Calculated properties

r²SCAN gives Lu2O2S (P6_3/mmc, no. 194) a net magnetic moment of 0.0 μB per atom.
r2SCAN+D4 predicts that AlI3 (P21/c) has a lattice energy of 97.5 kJ/mol.
PBE predicts that SnCuF6 (P-1, no. 2) has a largest atomic moment of 0.75 μB, a magnetisation of 0.10 T and a lead of parallel spins over the best other order of 1 meV per magnetic atom.
r2SCAN+rVV10 gives AlRbSb2 (P2_1, no. 4) a net magnetic moment of 0.0 μB per atom.
PBE predicts that PtRhMn2 (P4/mmm, no. 123) has a largest atomic moment of 3.38 μB, a magnetisation of 0.00 T, a size of the spin polarisation at Fermi level of 0.0 % and a lead of parallel spins over the best other order of -257 meV per magnetic atom.
DD-RSH-CAM with spin-orbit coupling gives Lu2Sn2O7 (Fd-3m) a computed band gap of 5.7 eV.
r2SCAN with independent particles and HSE06's gap, at 589 nm gives InLuN2 (R-3m, no. 166) (gap: HSE06, wavelength: 589, thickness: 500) a refractive index at 589 nm, if that lies below the direct gap of 2.81 and a birefringence at 589 nm, if that lies below the direct gap of 0.087.
r²SCAN predicts that NaCaReC2 (Pnma) has a volume of 18 Å³ per atom.
HSE06 gives Sn4AuRb4Cs (I-4, no. 82) a computed least direct gap of 1.29 eV.
r2SCAN+U gives Na2SrCo(PO4)2 (P21/c) (element: Na) a mean binding energy of the Na of 4.29 eV per atom, a mean voltage for removing all the Na of 4.29 V, a swelling with the Na, against the emptied crystal of 11.7 %, an energy above rivals with all the Na removed of 104 meV per atom and a specific energy as a cathode for Na of 601 Wh/kg.
G0W0@r2SCAN, before the exciton gives LiPO3 (C2/c, no. 15) a computed band gap by G0W0, before the exciton of 9.94 eV.
HSE06 gives PaNSe (R-3m, no. 166) a computed band gap of 2.2 eV.
PBE predicts that CuNiHf4 (I422, no. 97) has a formation energy of -0.2 eV per atom.
r²SCAN predicts that BOF (Pmn21) has a density of 2.80 g/cm³, an energy above competing phases of 37 meV/atom and a cohesive energy of 6.03 eV/atom.
r²SCAN predicts that FeRhPtGa (I-4m2) has a net magnetic moment of 1.0 μB per atom.
r²SCAN predicts that Al2Zn2Lu (Cmmm, no. 65) has a net magnetic moment of 0.0 μB per atom.
r2SCAN+rVV10 gives LiCuO2 (R-3m) a largest atomic moment of 1.01 μB, a magnetisation of 0.00 T and a lead of parallel spins over the best other order of -12.9 meV per magnetic atom.
r2SCAN+U gives WVO5 (P4/n, no. 85) a density of 5.46 g/cm³ and an energy above competing phases of 34 meV/atom.
r2SCAN+U gives FeCuCl6 (P2/c, no. 13) a volume of 30 Å³ per atom.
HSE06 gives GaAsH2 (P213) a computed band gap of 3.8 eV.
HSE06 gives TlBaI3 (Cmcm) a computed least direct gap of 4.26 eV.
r2SCAN+rVV10 predicts that BaFeN (P4/nmm) has a volume of 20 Å³ per atom.
r²SCAN predicts that Au4Li5O8F (C2/m, no. 12) has a net magnetic moment of 0.0 μB per atom.
HSE06 predicts that PbAlSrH (P3m1, no. 156) has a volume of 23 Å³ per atom.